Simulation summary

| crystal | space group | system | method | result |
|---|---|---|---|---|
| Lu5In4 | P63/mcm | - | r2SCAN+rVV10 | mass density 9.79 g cm⁻³; energy relative to competing phases 6 meV per atom; crystal binding energy relative to isolated atoms 4.22 eV per atom; density of states at the Fermi level 0.65 per eV per atom |
| Co14Cu | P42/mnm | (001) surface | DFT (r2SCAN) | work function 4.47 eV |